Relaxed structures from a DFT study of the reaction CCTBA → CO* + C11H10Co2O5* (dissociative adsorption) on bare Pt(111)

They can include metastable forms and reference structures, such as a clean host or a free molecule. Learned potentials proposed many of the starting structures, and made any amorphous part.

A slab (C12Co2H10O6Pt64), relaxed in r2SCAN+rVV10 with the first 32 atoms held:
94
Lattice="11.1024 0 0 -5.5512 9.615 0 0 0 30" pbc="T T F"
Pt 0 1.603 6
Pt 2.776 1.603 6
Pt 5.551 1.603 6
Pt 8.327 1.603 6
Pt -1.388 4.006 6
Pt 1.388 4.006 6
Pt 4.163 4.006 6
Pt 6.939 4.006 6
Pt -2.776 6.41 6
Pt 0 6.41 6
Pt 2.776 6.41 6
Pt 5.551 6.41 6
Pt -4.163 8.814 6
Pt -1.388 8.814 6
Pt 1.388 8.814 6
Pt 4.163 8.814 6
Pt 1.388 0.801 8.266
Pt 4.163 0.801 8.266
Pt 6.939 0.801 8.266
Pt 9.715 0.801 8.266
Pt 0 3.205 8.266
Pt 2.776 3.205 8.266
Pt 5.551 3.205 8.266
Pt 8.327 3.205 8.266
Pt -1.388 5.609 8.266
Pt 1.388 5.609 8.266
Pt 4.163 5.609 8.266
Pt 6.939 5.609 8.266
Pt -2.776 8.012 8.266
Pt 0 8.012 8.266
Pt 2.776 8.012 8.266
Pt 5.551 8.012 8.266
Pt 11.091 0.001 10.495
Pt 1.378 2.409 10.5
Pt 4.162 2.414 10.492
Pt 9.705 2.415 10.502
Pt 6.939 2.455 10.522
Pt -0.016 4.811 10.505
Pt 2.764 4.817 10.496
Pt -1.434 7.185 10.535
Pt 1.384 7.214 10.496
Pt -2.782 9.612 10.491
Pt 0.002 9.613 10.488
Pt 2.771 9.612 10.493
Pt 5.556 4.829 10.567
Pt 8.305 4.824 10.574
Pt 4.197 7.189 10.562
Pt 6.927 7.191 10.572
Pt 5.526 1.561 12.747
Pt -0.014 1.618 12.793
Pt 2.75 1.616 12.774
Pt 8.335 1.572 12.769
Pt -1.38 3.997 12.803
Pt 1.365 4.008 12.796
Pt 4.093 4.01 12.759
Pt 0.028 6.416 12.782
Pt 2.727 6.417 12.802
Pt -1.374 8.849 12.757
Pt 1.388 8.81 12.802
Pt 4.133 8.847 12.793
Pt -4.191 8.871 12.754
Pt 6.921 3.942 12.911
Pt -2.719 6.455 12.952
Pt 5.472 6.456 13.016
C 6.409 3.672 14.8
C -2.805 6.964 14.854
C 5.546 6.648 14.997
Co 7.048 5.466 15.11
O 5.958 2.7 15.288
O -2.276 7.827 15.446
O 4.943 7.314 15.746
O 0.046 5.588 16.059
O 8.761 1.654 16.17
H 4.117 3.824 16.199
C -0.979 5.167 16.327
C 8.653 2.763 16.409
H 3.855 5.467 16.812
Co -2.558 4.502 16.864
C 7.362 6.022 16.948
C 6.622 4.924 17.033
C 4.117 4.448 17.091
H -3.652 7.033 17.312
H 5.805 2.262 17.52
H 3.338 4.073 17.759
C 5.456 4.395 17.846
C 5.712 2.967 18.342
C -2.157 4.354 18.563
H 5.126 6.351 18.753
H 6.618 2.921 18.948
H 4.873 2.655 18.968
C 5.354 5.331 19.066
H 6.285 5.339 19.637
O -1.897 4.273 19.673
H 4.556 4.982 19.724

A slab (C12Co2H10O6Pt64), relaxed in r2SCAN+rVV10 with the first 32 atoms held:
94
Lattice="11.1024 0 0 -5.5512 9.615 0 0 0 30" pbc="T T F"
Pt 0 1.603 6
Pt 2.776 1.603 6
Pt 5.551 1.603 6
Pt 8.327 1.603 6
Pt -1.388 4.006 6
Pt 1.388 4.006 6
Pt 4.163 4.006 6
Pt 6.939 4.006 6
Pt -2.776 6.41 6
Pt 0 6.41 6
Pt 2.776 6.41 6
Pt 5.551 6.41 6
Pt -4.163 8.814 6
Pt -1.388 8.814 6
Pt 1.388 8.814 6
Pt 4.163 8.814 6
Pt 1.388 0.801 8.266
Pt 4.163 0.801 8.266
Pt 6.939 0.801 8.266
Pt 9.715 0.801 8.266
Pt 0 3.205 8.266
Pt 2.776 3.205 8.266
Pt 5.551 3.205 8.266
Pt 8.327 3.205 8.266
Pt -1.388 5.609 8.266
Pt 1.388 5.609 8.266
Pt 4.163 5.609 8.266
Pt 6.939 5.609 8.266
Pt -2.776 8.012 8.266
Pt 0 8.012 8.266
Pt 2.776 8.012 8.266
Pt 5.551 8.012 8.266
Pt 8.328 0.018 10.505
Pt -1.398 2.431 10.549
Pt 1.384 2.401 10.497
Pt 4.168 2.402 10.495
Pt 6.949 2.43 10.542
Pt -0.033 4.796 10.53
Pt 2.775 4.817 10.489
Pt 5.583 4.802 10.521
Pt -4.132 7.191 10.55
Pt -1.417 7.191 10.546
Pt 1.381 7.213 10.489
Pt 4.171 7.215 10.491
Pt -2.776 9.609 10.501
Pt 0.002 9.606 10.492
Pt 5.55 9.609 10.494
Pt -2.772 4.812 10.581
Pt 4.122 4.008 12.745
Pt 0.013 1.571 12.778
Pt 2.775 1.592 12.782
Pt 5.54 1.566 12.771
Pt 8.327 1.553 12.823
Pt 1.424 4.007 12.755
Pt 2.776 6.43 12.788
Pt 0.048 6.455 12.762
Pt 5.507 6.463 12.765
Pt -4.174 8.835 12.79
Pt -1.378 8.834 12.784
Pt 1.394 8.817 12.799
Pt 4.159 8.821 12.801
Pt -1.331 3.972 12.946
Pt 6.89 3.972 12.905
Pt -2.777 6.46 13.022
C 6.392 4.254 14.801
C -0.927 4.275 14.855
C -2.577 6.483 15.006
Co 8.259 4.587 15.127
O 5.319 4.158 15.276
O 0.093 4.247 15.434
O -2.306 7.341 15.753
O 10.43 1.108 16.027
O 5.789 1.213 16.202
H 5.392 6.309 16.233
C 9.545 1.771 16.304
C 6.713 1.843 16.421
Co 8.176 2.793 16.863
H 6.683 7.338 16.879
C -2.201 4.578 16.96
C 7.58 4.666 17.047
C 5.926 6.6 17.137
H -1.282 5.005 17.328
H 4.859 4.042 17.504
H 5.207 7.076 17.807
C 6.537 5.395 17.871
C 5.421 4.455 18.338
C 8.255 2.354 18.557
H -3.039 6.632 18.819
H 5.826 3.631 18.929
H 4.729 5.014 18.972
C 7.291 5.919 19.109
O 8.319 2.073 19.663
H 7.757 5.102 19.663
H 6.586 6.421 19.775

A slab (C12Co2H10O6Pt64), relaxed in r2SCAN+rVV10 with the first 32 atoms held:
94
Lattice="11.1024 0 0 -5.5512 9.615 0 0 0 30" pbc="T T F"
Pt 0 1.602 6
Pt 2.776 1.602 6
Pt 5.551 1.602 6
Pt 8.327 1.602 6
Pt -1.388 4.006 6
Pt 1.388 4.006 6
Pt 4.163 4.006 6
Pt 6.939 4.006 6
Pt -2.776 6.41 6
Pt 0 6.41 6
Pt 2.776 6.41 6
Pt 5.551 6.41 6
Pt -4.163 8.814 6
Pt -1.388 8.814 6
Pt 1.388 8.814 6
Pt 4.163 8.814 6
Pt 1.388 0.801 8.266
Pt 4.163 0.801 8.266
Pt 6.939 0.801 8.266
Pt 9.715 0.801 8.266
Pt 0 3.205 8.266
Pt 2.776 3.205 8.266
Pt 5.551 3.205 8.266
Pt 8.327 3.205 8.266
Pt -1.388 5.609 8.266
Pt 1.388 5.609 8.266
Pt 4.163 5.609 8.266
Pt 6.939 5.609 8.266
Pt -2.776 8.012 8.266
Pt 0 8.012 8.266
Pt 2.776 8.012 8.266
Pt 5.551 8.012 8.266
Pt -0.001 0.001 10.509
Pt 2.776 0 10.51
Pt 5.553 0.001 10.508
Pt -1.386 2.404 10.508
Pt 1.389 2.404 10.511
Pt 4.163 2.404 10.509
Pt 6.938 2.405 10.509
Pt 0.001 4.807 10.51
Pt 2.775 4.807 10.511
Pt 5.552 4.806 10.512
Pt 8.326 4.805 10.511
Pt -1.385 7.212 10.506
Pt 1.389 7.21 10.508
Pt 4.162 7.21 10.509
Pt 6.937 7.212 10.507
Pt 2.776 9.613 10.506
Pt 0.004 1.601 12.793
Pt 2.776 1.603 12.793
Pt 5.55 1.601 12.791
Pt 8.331 1.599 12.775
Pt -1.383 4.005 12.795
Pt 1.387 4.005 12.795
Pt 4.162 4.005 12.79
Pt 6.938 4.005 12.807
Pt -2.772 6.413 12.771
Pt 0.005 6.407 12.791
Pt 2.776 6.41 12.793
Pt 5.548 6.409 12.791
Pt -4.163 8.817 12.789
Pt -1.385 8.818 12.788
Pt 1.387 8.811 12.789
Pt 4.167 8.81 12.789
O -2.892 6.421 15.603
O 8.118 1.649 15.68
O 4.192 3.809 15.939
C 7.669 2.636 16.047
C 7.699 5.48 16.011
C 5.287 3.9 16.254
H -0.903 3.974 16.595
Co 6.979 4.057 16.802
H -0.984 2.497 17.57
C -0.722 3.556 17.588
H -1.338 6.252 17.69
H 0.345 3.64 17.803
O -4.245 7.83 18.213
C 8.115 4.132 18.41
C 6.701 6.741 18.518
C 7.106 3.259 18.573
C -1.517 4.311 18.666
C -1.116 5.786 18.651
H -0.042 5.876 18.829
H 6.888 2.273 18.952
C 4.696 4.766 19.035
Co 6.463 5.038 18.986
O 3.572 4.565 19.083
H -1.64 6.341 19.432
C -1.194 3.705 20.041
H -1.458 2.647 20.074
H -0.124 3.8 20.239
C 6.777 5.152 20.702
H -1.731 4.222 20.838
O 6.967 5.235 21.826

A slab (C12Co2H10O6Pt64), relaxed in r2SCAN+rVV10 with the first 32 atoms held:
94
Lattice="11.1024 0 0 -5.5512 9.615 0 0 0 30" pbc="T T F"
Pt 0 1.603 6
Pt 2.776 1.603 6
Pt 5.551 1.603 6
Pt 8.327 1.603 6
Pt -1.388 4.006 6
Pt 1.388 4.006 6
Pt 4.163 4.006 6
Pt 6.939 4.006 6
Pt -2.776 6.41 6
Pt 0 6.41 6
Pt 2.776 6.41 6
Pt 5.551 6.41 6
Pt -4.163 8.814 6
Pt -1.388 8.814 6
Pt 1.388 8.814 6
Pt 4.163 8.814 6
Pt 1.388 0.801 8.266
Pt 4.163 0.801 8.266
Pt 6.939 0.801 8.266
Pt 9.715 0.801 8.266
Pt 0 3.205 8.266
Pt 2.776 3.205 8.266
Pt 5.551 3.205 8.266
Pt 8.327 3.205 8.266
Pt -1.388 5.609 8.266
Pt 1.388 5.609 8.266
Pt 4.163 5.609 8.266
Pt 6.939 5.609 8.266
Pt -2.776 8.012 8.266
Pt 0 8.012 8.266
Pt 2.776 8.012 8.266
Pt 5.551 8.012 8.266
Pt 2.771 0.014 10.484
Pt 5.558 0.025 10.491
Pt 8.324 0.027 10.504
Pt 11.089 0.018 10.488
Pt 1.377 2.422 10.499
Pt 4.175 2.426 10.507
Pt 9.688 2.429 10.524
Pt 6.939 2.455 10.526
Pt -0.016 4.814 10.505
Pt 2.776 4.815 10.501
Pt -1.422 7.2 10.529
Pt 1.391 7.219 10.485
Pt 5.572 4.827 10.605
Pt 8.301 4.832 10.611
Pt 4.2 7.195 10.554
Pt 6.929 7.203 10.561
Pt -4.192 8.904 12.737
Pt -1.363 8.881 12.734
Pt -0.013 1.646 12.79
Pt 2.756 1.647 12.777
Pt 5.505 1.615 12.827
Pt -1.347 4.045 12.825
Pt 1.374 4.03 12.806
Pt 4.102 4.038 12.794
Pt 0.029 6.435 12.786
Pt 2.742 6.43 12.798
Pt 1.391 8.794 12.77
Pt 4.136 8.867 12.772
Pt 8.341 1.606 12.869
Pt -2.719 6.489 12.947
Pt 6.948 3.996 13.037
Pt 5.495 6.452 13.005
C 6.888 2.248 14.198
C -2.865 7.126 14.83
Co 7.055 5.705 15.019
C 5.504 6.754 14.976
O 6.828 2.045 15.365
O -2.393 8.013 15.437
H 4.745 3.154 15.611
O 4.831 7.371 15.707
H 3.962 4.741 15.753
O 9.618 2.066 16.084
O 0.008 6.1 16.228
C 9.114 3.074 16.25
C 4.327 3.876 16.311
C -0.995 5.587 16.394
Co -2.536 4.723 16.748
H 3.467 3.412 16.798
C 6.58 4.942 16.791
C 7.245 6.088 16.932
C 5.347 4.285 17.383
H -3.895 7.063 17.392
H 6.28 2.319 17.566
H 4.364 6.19 17.807
C 5.762 3.044 18.187
C 4.689 5.295 18.338
C -2.276 4.466 18.461
H 4.863 2.575 18.594
H 3.815 4.834 18.805
H 6.402 3.32 19.026
H 5.382 5.59 19.128
O -2.105 4.336 19.583

A slab (C12Co2H10O6Pt64), relaxed in r2SCAN+rVV10 with the first 32 atoms held:
94
Lattice="11.1024 0 0 -5.5512 9.615 0 0 0 30" pbc="T T F"
Pt 0 1.603 6
Pt 2.776 1.603 6
Pt 5.551 1.603 6
Pt 8.327 1.603 6
Pt -1.388 4.006 6
Pt 1.388 4.006 6
Pt 4.163 4.006 6
Pt 6.939 4.006 6
Pt -2.776 6.41 6
Pt 0 6.41 6
Pt 2.776 6.41 6
Pt 5.551 6.41 6
Pt -4.163 8.814 6
Pt -1.388 8.814 6
Pt 1.388 8.814 6
Pt 4.163 8.814 6
Pt 1.388 0.801 8.266
Pt 4.163 0.801 8.266
Pt 6.939 0.801 8.266
Pt 9.715 0.801 8.266
Pt 0 3.205 8.266
Pt 2.776 3.205 8.266
Pt 5.551 3.205 8.266
Pt 8.327 3.205 8.266
Pt -1.388 5.609 8.266
Pt 1.388 5.609 8.266
Pt 4.163 5.609 8.266
Pt 6.939 5.609 8.266
Pt -2.776 8.012 8.266
Pt 0 8.012 8.266
Pt 2.776 8.012 8.266
Pt 5.551 8.012 8.266
Pt 1.378 2.393 10.484
Pt 9.69 2.402 10.507
Pt -0.024 4.801 10.491
Pt 2.803 4.784 10.53
Pt 8.283 4.781 10.526
Pt -1.409 7.195 10.504
Pt 1.38 7.21 10.485
Pt 4.165 7.194 10.505
Pt 6.931 7.175 10.524
Pt -2.784 9.594 10.487
Pt 2.769 9.611 10.5
Pt 5.541 9.597 10.499
Pt 5.547 0.039 10.554
Pt 4.176 2.399 10.561
Pt 6.912 2.411 10.605
Pt 5.543 4.773 10.611
Pt 2.712 1.532 12.736
Pt 1.318 3.994 12.735
Pt 8.331 1.533 12.793
Pt -0.028 1.563 12.777
Pt -1.375 3.96 12.827
Pt 0.016 6.422 12.77
Pt 2.74 6.422 12.787
Pt 5.498 6.427 12.824
Pt -4.195 8.781 12.791
Pt -1.42 8.763 12.771
Pt 1.389 8.774 12.798
Pt 4.15 8.79 12.807
Pt 4.068 4.016 12.948
Pt -2.786 6.419 12.869
Pt 5.544 1.532 13.003
Pt 6.943 4.019 13.037
C -2.615 4.84 14.198
C 3.591 3.567 14.832
C 5.278 1.384 14.973
Co 5.412 3.253 15.019
O 2.586 3.531 15.437
O -2.408 4.889 15.365
H 8.779 2.528 15.608
O 5.08 0.491 15.702
H 7.793 1.056 15.743
O -3.835 7.292 16.068
C 6.651 6.35 16.243
C 8.36 1.803 16.305
O 3.025 6.547 16.26
C 3.979 5.943 16.417
H 9.191 1.286 16.79
C 6.31 3.219 16.791
Co 5.505 5.049 16.753
C 4.986 3.221 16.933
C 7.497 2.478 17.38
H 4.16 2.698 17.391
H -2.37 4.269 17.565
H 6.343 0.671 17.801
C 8.365 3.456 18.185
C 6.952 1.401 18.333
C 5.609 5.403 18.466
H 9.221 2.911 18.59
H 7.789 0.877 18.802
H 7.806 3.87 19.025
H 6.347 1.852 19.122
O 5.644 5.617 19.587

A slab (C12Co2H10O6Pt64), relaxed in r2SCAN+rVV10 with the first 32 atoms held:
94
Lattice="11.1024 0 0 -5.5512 9.615 0 0 0 30" pbc="T T F"
Pt 0 1.603 6
Pt 2.776 1.603 6
Pt 5.551 1.603 6
Pt 8.327 1.603 6
Pt -1.388 4.006 6
Pt 1.388 4.006 6
Pt 4.163 4.006 6
Pt 6.939 4.006 6
Pt -2.776 6.41 6
Pt 0 6.41 6
Pt 2.776 6.41 6
Pt 5.551 6.41 6
Pt -4.163 8.814 6
Pt -1.388 8.814 6
Pt 1.388 8.814 6
Pt 4.163 8.814 6
Pt 1.388 0.801 8.266
Pt 4.163 0.801 8.266
Pt 6.939 0.801 8.266
Pt 9.715 0.801 8.266
Pt 0 3.205 8.266
Pt 2.776 3.205 8.266
Pt 5.551 3.205 8.266
Pt 8.327 3.205 8.266
Pt -1.388 5.609 8.266
Pt 1.388 5.609 8.266
Pt 4.163 5.609 8.266
Pt 6.939 5.609 8.266
Pt -2.776 8.012 8.266
Pt 0 8.012 8.266
Pt 2.776 8.012 8.266
Pt 5.551 8.012 8.266
Pt -0.007 0.021 10.488
Pt 2.777 0.018 10.482
Pt 5.563 0.039 10.497
Pt 8.329 0.021 10.49
Pt -1.398 2.44 10.504
Pt 1.385 2.43 10.496
Pt 4.179 2.435 10.509
Pt 6.944 2.467 10.525
Pt -0.016 4.823 10.507
Pt 2.78 4.822 10.5
Pt -1.422 7.201 10.526
Pt 1.391 7.225 10.488
Pt 5.572 4.837 10.61
Pt 8.29 4.833 10.633
Pt 4.203 7.199 10.556
Pt 6.932 7.208 10.564
Pt -4.175 8.913 12.738
Pt -1.351 8.887 12.729
Pt 5.538 1.61 12.824
Pt 8.379 1.609 12.78
Pt 0.005 1.658 12.787
Pt 2.756 1.657 12.77
Pt -1.347 4.04 12.83
Pt 1.382 4.048 12.803
Pt 4.103 4.062 12.794
Pt 0.038 6.448 12.783
Pt 2.748 6.447 12.8
Pt 1.405 8.825 12.778
Pt 4.146 8.88 12.771
Pt -2.714 6.484 12.95
Pt 5.497 6.484 13.017
Pt 6.971 3.992 13.089
C 6.367 2.554 14.339
C -2.807 7.129 14.826
Co 7.05 5.762 15.048
C 5.553 6.885 14.97
O -2.285 7.995 15.424
O 6.383 2.29 15.483
O 4.928 7.576 15.677
H 4.4 3.542 15.793
O 9.187 1.962 16.018
H 3.824 5.21 15.963
C 8.833 3.021 16.245
O 0.008 5.888 16.186
C -1.024 5.445 16.381
C 4.125 4.315 16.508
Co -2.617 4.71 16.776
C 6.524 5.111 16.854
C 7.296 6.191 16.947
H 3.251 3.96 17.06
H -3.745 7.181 17.372
C 5.25 4.608 17.513
H 5.929 2.538 17.696
H 4.529 6.624 17.947
C 5.553 3.34 18.324
C -2.328 4.443 18.486
C 4.771 5.705 18.48
H 4.63 3.003 18.804
H 3.875 5.361 19.003
H 6.28 3.546 19.111
H 5.538 5.924 19.226
O -2.133 4.305 19.603
